First-principles data

r²SCAN+rVV10 run on an α-In2Se3-type monolayer of In2Se3, at +4% biaxial strain, uniform polarization reversal at fixed lattice (remark: not checked against measurements) finished: switching barrier = 102.89 meV per 5-atom cell
r²SCAN+rVV10 run on α-In2Se3-like monolayer Ga2S3, -4% equibiaxial strain, uniform 180° polarization switching, no cell relaxation (remark: not checked against measurements) finished: switching barrier = 111.34 meV per 5-atom cell